First-principles data

| Formula | System | Theory | Lattice thermal conductivity along c at 300 K by the Boltzmann equation in r2SCAN [W/(m K)] |
|---|---|---|---|
| cristobalite-type BAsO4 | temperature: 300 | r2SCAN | 36.43 |